Calculated properties

Hf₄MoIn₃ (space group P4/mmm, No. 123) | r²SCAN | mean Bader effective charge QB of Hf 0.95 e | mean Bader effective charge QB of Mo -1.21 e | mean Bader effective charge QB of In -0.87 e